r²SCAN+rVV10 predicts that the reaction Nb-O + NH3 → Nb-NH2 + H-O of one molecule with one Nb-O bond in amorphous Nb2O5 (at one 2.01 Å bond picked as typical, with the attacked Nb bonded to 5 O, and the leaving O to 3 Nb at angles of 105° and 124° to the bond, in the product) (remark: a learned potential made the glass; other bonds change too) has a separation between the Nb under attack and the departing O of 4.07 angstrom, a separation between the Nb under attack and the incoming molecule's N of 2.16 angstrom, a distance of the transferred hydrogen atom from the molecule's nitrogen atom of 2.98 angstrom and a leaving O–transferred H separation of 0.97 angstrom.